formula & symmetry & method & remark & net moment [μB/atom] \\
\hline
Mn$_{6}$GaGe & No. 119 & PBEsol & the magnetic order is undecided & 0.0 \\
Cu2VO5 & P-1 & r2SCAN & - & 0.0 \\
CoTiW$_{2}$S$_{6}$ & No. 187 & r²SCAN+rVV10 & the magnetic order is undecided & 0.0 \\
CuO & No. 142 & r²SCAN+U+rVV10 & - & 0.0 \\
MgMn$_{4}$Ge$_{3}$ & No. 38 & r2SCAN & - & 0.0 \\
BaZnPtTe$_{3}$ & No. 11 & r2SCAN & - & 0.0 \\
Sc2Mo3 & I4/mmm & r2SCAN & - & 0.0 \\
Zn$_{2}$AuInO$_{4}$ & No. 166 & r2SCAN & - & 0.0 \\